Computed values

Compound; Symmetry; System; measured; Method; Result
PdNi; P-3m1; -3% biaxial strain in the (0001) plane; -; PBE; "density of states within about 0.2 eV of the Fermi energy 1.790 states/eV per atom; average Fermi velocity 2.386 10⁵ m/s; spin polarisation near the Fermi level -70.45 %; largest atomic spin magnetic moment 0.801 μB"
B1 sodium bromide; -; P = 6 GPa; NaBr (Fm-3m) at ambient pressure: band gap = 7.7 eV (single crystal); GW (G0W0@LDA); calculated minimum direct band gap 7.160 eV
Ni2GeSi; P2_1; biaxial ε∥ = +1%, (001) plane; -; PBEsol; "density of states within about 0.2 eV of the Fermi energy 0.359 states/eV per atom; energy difference ΔE with respect to the unstrained lattice 1.122 meV atom⁻¹; average in-plane stress (σxx + σyy)/2 (tensile > 0) 1.561 GPa"
Ba2ZrPbO6; P4/mmm; ε_[001] = +3%, uniaxial; -; PBE0@PBE; calculated minimum direct band gap 2.556 eV